When the gas-phase reaction GaCl2(NiPr2) → GaHCl2 + iPrN=CMe2 is calculated with ωB97M-V//PBE0-D3(BJ) (remark: not checked against measurements), the one-step activation enthalpy at 298 K is 145.8 kJ mol⁻¹, the one-step free-energy barrier, ΔG‡, at T = 298 K and p = 1 bar is 148 kJ mol⁻¹, the one-step free-energy barrier, ΔG‡, at T = 500 K and p = 1 bar is 148 kJ mol⁻¹ and the one-step free-energy barrier, ΔG‡, at T = 700 K and p = 1 bar is 148 kJ mol⁻¹.

We ran DFT-HSE06 on substitutional C on the N site (C_N) in AlN (charge +2, spin 1/2, about Cs symmetry, nucleus: Al with 4 N at 1.86 to 2.01 Å, 3.02 Å from the atom with the most spin, mean of 2 alike) (remark: this charge is never the stable one; the ground state is unsure; the isotropic part lacks core polarization) and found that its smallest-magnitude principal value of the ²⁷Al hyperfine tensor is 20.0 MHz, its aluminum-27 A-tensor principal value ranked second by magnitude is 20.7 MHz and its largest-magnitude principal value of the ²⁷Al hyperfine tensor is 29.9 MHz.

We ran r2SCAN+rVV10 on a free-standing rock-salt (Fm-3m) MgO(100) slab with 5 cation layers (clean surface) (remark: not checked against measurements) and found that its surface stress σs parallel to the 2.96 Å side of the cell (+ tensile, − compressive) is 3.54 N/m, its surface stress f⊥ (perpendicular to the 2.96 Å cell edge, positive for tension) is 3.54 N/m and its magnitude of the surface shear stress along the 2.96 Å cell edge is 0.00 N/m.

When the gas-phase dissociative electron attachment e⁻ + AlMe2(CH2tBu) → AlMe2 + CH2tBu⁻ is calculated with r2SCAN-D4//ωB97X-D3(BJ) (remark: not checked against measurements), the reaction threshold energy from thermochemistry at 0 K is 3.13 eV.

We ran HSE06 ΔSCF on r2SCAN+rVV10 geometries on an N atom (in BCl2H5HfN3; bonded to 2 H, B and Hf) of the adsorbed product of the step Hf-N-H* + BCl3 → Hf-N-BCl2* + HCl (earlier: HfCl4 binds at N-H and loses Cl as HCl, then NH3 replaces the grafted group's Cl with NH2, releasing HCl (three times)) on β-Si₃N₄(0001) termination carrying 6.0 NH₂ + 6.0 NH per nm² (areal coverage of 0.67 per square nanometer) (remark: its lab check passed, but had no case like this; the product may have lower forms) and found that its N 1s XPS peak position on a binding-energy scale zeroed at the adsorbate-free surface's vacuum level and calibrated with one measured line is 402.48 eV and its nitrogen 1s core-electron binding energy shift (ΔCEBE) from the same level in the substrate is 2.05 eV.

We ran B2GP-PLYP-D3(BJ)//ωB97X-D3(BJ) on the gas-phase DEA channel GeCl₃(NCO) + e⁻ → GeCl₃ + NCO⁻ (remark: not checked against measurements) and found that its reaction threshold energy from thermochemistry at 0 K is 0.44 eV.

When the formation of CoH(tmeda)Cl and SiH₃SiH₂Cl from Co(tmeda)Cl₂ and Si₂H₆ by gas-phase ligand exchange (tmeda: tetramethylethylenediamine) is calculated with PBE0-D3(BJ)//ωB97X-D3(BJ) (remark: not checked against measurements), the reaction enthalpy ΔHr (298 K) is 97.0 kJ mol⁻¹.

We ran DFT-r2SCAN on InSb in F-43m (in tension along [100], other stresses relaxed) and found that its dilatation at 15% applied strain in tension is 5.8 %, its dilatation at 17.5% applied strain in tension is 7.0 %, its dilatation at 20% applied strain in tension is 8.1 %, its dilatation at 22.5% applied strain in tension is 9.3 %, its dilatation at 25% applied strain in tension is 10.0 % and its dilatation at 27.5% applied strain in tension is 10.7 %.